Ruddlesden–Popper Sn2Ba3O7 was studied in AM05, where its me* equals 0.34 m_0.

MgNa2SnSe4 (space group C2/m) was studied in DFT (PBEsol), where its volume equals 23 A^3/atom.

Within MACE-MPA-0 (machine-learned potential), Y2Sc2AlInP6 (space group P2/m) is found to have a lowest zone-centre optic mode frequency (negative when imaginary) of 64.52 cm⁻¹.

cubic Cs2SnBr6 (cesium tin(IV) bromide) (space group Fm-3m) was studied in DFT (PBE), where its volume equals 40 A^3/atom.

Within DFT (PBEsol), Mg4As2Se (space group P-6m2) (remark: doubtful) is found to have a static εr of 22.

Within DFT (PBEsol), Ta4Al3C6 (space group P63/mmc) is found to have a D_calc of 10.17 g/cm3, an average nearest-neighbor distance of 2.094 Å, an a-axis lattice constant of 3.226 Å, a unit-cell parameter c of 31.78 Å and a mean distance between the tantalum site and the 6 closest atoms of 2.272 Å.

trigonal SnSi3 (space group P3m1) was studied in DFT (PBEsol) (remark: without LO-TO splitting), where its highest-frequency Γ mode without LO–TO splitting equals 457 cm⁻¹.

Within optB88-vdW, trigonal SnVS4 (space group P-3m1) (+1% uniaxial deformation along [1-100], cell otherwise fixed) is found to have a magnetic moment per atom of 0.2 μ_B/atom.

Within PET-OMat-S (machine-learned potential), monoclinic Co2Pt2SiGe3 (space group Pm) is found to have a shear modulus (VRH average) of 69.17 GPa, a Young's modulus (Voigt–Reuss–Hill average) of 180.6 GPa, a Hill-averaged Poisson ratio of 0.305, a longitudinal wave velocity of the polycrystalline aggregate of 4.812 km s⁻¹, a transverse sound velocity vt of the polycrystalline aggregate of 2.547 km s⁻¹ and a Debye temperature from elastic constants of 346.2 K.

Within HSE06@PBE, NaInI2O6 (space group Pc) is found to have a computed direct band gap of 1.956 eV.

monoclinic B4PAsSb2 (space group Cm) was studied in DFT (PBEsol), where its mean distance between the boron site and the 4 closest atoms equals 2.144 Å.

Within DFT (PBEsol), Ga2AlN3 (space group P3m1) (-2% uniaxial strain along [11-20]) is found to have a me* of 0.23 m_0.